DFT results

crystal  symmetry  case  method  computed direct band gap [eV]
InGa3P2As2  Pm  same cell size and shape as InGa3P2Sb2  HSE03  0.272